Simulation summary

Crystal & Functional & Remark & Valence band offset E_v(film) − E_v(substrate) [eV] & Conduction band offset E_c(film) − E_c(substrate) [eV] \\
\hline
cubic KMgF3(100)/PbFCl-type NdSF(001) & r²SCAN+rVV10 with HSE06 band edges & 4f levels left out & -1.89 & 5.85 \\
β-Mg2Si(110)/cubic PbTe(100) & r²SCAN+rVV10 with HSE06 band edges & - & 0.591 & 0.743 \\
cubic KMgF3(100)/cubic SrSe(100) & r²SCAN+rVV10 with HSE06 band edges & - & -4.82 & 2.03 \\
cubic KCl(100)/β-SiB3(100) & r²SCAN+rVV10 with HSE06 band edges & - & -3.34 & 1.06 \\
cubic ZnAl2O4(110)/cubic MgAl2O4(110) & r²SCAN+rVV10 with HSE06 band edges & - & 0.510 & -0.721 \\
P42/mnm TiO2(110) on P4/nbm BaAl2Te4(100) & r²SCAN+rVV10 with HSE06 band edges & - & -2.59 & -1.23 \\
Pm-3m SrTiO3(110) on Fd-3m La2Hf2O7(110) & r²SCAN+rVV10 with HSE06 band edges & - & -0.0364 & -2.61 \\
rhombohedral BaSnF6(11-20)/trigonal CaMg2As2(0001) & r²SCAN+rVV10 with HSE06 band edges & - & -7.25 & -1.34 \\
orthorhombic SiSe2(110)/rhombohedral InGaZnO4(11-20) & r²SCAN+rVV10 with HSE06 band edges & - & 0.492 & 0.161 \\
cubic CsBr(110)/cuprite Cu2O(110) & r²SCAN+rVV10 with HSE06 band edges & - & -2.35 & 1.27 \\
double perovskite Ca3WO6(010)/tetragonal CuInS2(110) & r²SCAN+rVV10 with HSE06 band edges & - & -2.49 & 0.937 \\
B1 NaI(100)/tetragonal Li2CN2(213), lattice match 2 & r²SCAN+rVV10 with HSE06 band edges & - & -0.0573 & -0.507 \\
cubic CsBr(110)/monoclinic BaBiO3(10-1) & r²SCAN+rVV10 with HSE06 band edges & - & -1.83 & 3.15 \\
cubic MgAl2O4(110)/orthorhombic SrHfO3(001) & r²SCAN+rVV10 with HSE06 band edges & - & -0.290 & 1.24 \\
P-3m1 MgBr2(0001) on P63/mmc WS2(0001), fit 2 & r²SCAN+rVV10 with HSE06 band edges & - & -2.40 & 1.55 \\
ReO3-type ScF3(110)/cubic ZnSe(110) & r²SCAN+rVV10 with HSE06 band edges & - & -5.10 & 1.35 \\